First-principles data

Task: estimate the HSE result for the complex formed by Cl on the O site and F on the O site in monoclinic zirconium dioxide (charge +1, spin 1/2, on the O site with 3 Zr at a mean 2.09 Å and the O site with 3 Zr at a mean 2.09 Å, about C1 symmetry, nucleus: Zr with 7 O at 2.05 to 2.26 Å, 3.23 Å from the atom with the most spin) (remark: not checked against measurements).
Answer: ⁹¹Zr quadrupole coupling constant C_Q -31.5 MHz and asymmetry of the EFG tensor 0.70